formula & system & theory & remark & shortest bond length Hf-O [Å] & longest bond length Hf-O [Å] & bond length Hf-Cl (to the adsorbate) [Å] \\
\hline
amorphous HfO$_{2}$ with 6.7 OH groups/nm² & surface Hf atom (bonded to 6 O, and to Cl of the adsorbate; 3.2 Å below the adsorbate-free surface's top heavy atom) beside reacted SiCl4 (split into Cl3Si (on O) and Cl (on Hf)), coverage = 0.84/nm2 & r²SCAN+rVV10 & one small patch, and a learned potential made the glass; other products may be lower & 2.04 & 2.44 & 2.59 \\